Computed values

| formula | system | method | remark | charge state stable throughout the band gap of GaN [e] |
|---|---|---|---|---|
| O vacancy with added 2 F near the interface of Al2O3 on GaN(0001) | 0.8 Å inside the a-Al<sub>2</sub>O<sub>3</sub> layer, measured from interface 1 with the Ga-face (0001) of GaN | hybrid DFT (HSE06) | one site in one model; shallow levels aren't counted | 0.00 |
| N dangling bond (backed by two Si and one Ga) with added H near the interface of Si3N4 on the polar faces of GaN | 1.4 Å inside the a-Si<sub>3</sub>N<sub>4</sub> layer, measured from interface 1 with the Ga-face (0001) of GaN | DFT (r2SCAN) | one site in one model; shallow levels aren't counted; a lower structure may be missing | 0.00 |
| a Ga dangling bond (backed by three N) with added H near the interface of SiO2 on the polar faces of GaN | 0.7 Å into the GaN from interface 1, the Ga face, (0001), of GaN against SiO2 | DFT (r2SCAN) | one site in one model; shallow levels aren't counted; a lower structure may be missing | 0.00 |
| an N vacancy near the interface of pseudomorphic Al0.25Ga0.75N on GaN(0001) | 0.9 Å into the GaN from interface 2, the N face, (000-1), of GaN against Al0.25Ga0.75N, at a site bonded to 1 Al + 3 Ga | DFT (r2SCAN) | one site in one model; shallow levels aren't counted | 1 |
| a Ga dangling bond (backed by three N) with added OH near the interface of Al2SiO5 on GaN(0001) | 0.8 Å into the GaN from interface 1, the Ga face, (0001), of GaN against Al2SiO5 | HISS | one site in one model; shallow levels aren't counted; a lower structure may be missing; the passivant also bonds to other atoms | 0.00 |